Calculations on gaseous Zn(OH)(acac) (name: (acetylacetonato)(hydroxo)zinc) with G0W0@ωB97X-D3(BJ)//ωB97X-D3(BJ) (remark: not checked against measurements) yield an E_B of occupied level 20 (numbered from the HOMO, degenerate levels grouped) of 18.6 eV, an E_B of occupied level 21 (numbered from the HOMO, degenerate levels grouped) of 19.8 eV, an E_B of occupied level 22 (numbered from the HOMO, degenerate levels grouped) of 23.0 eV, an E_B of occupied level 23 (numbered from the HOMO, degenerate levels grouped) of 24.3 eV, an E_B of occupied level 24 (numbered from the HOMO, degenerate levels grouped) of 25.1 eV and an E_B of occupied level 25 (numbered from the HOMO, degenerate levels grouped) of 29.0 eV.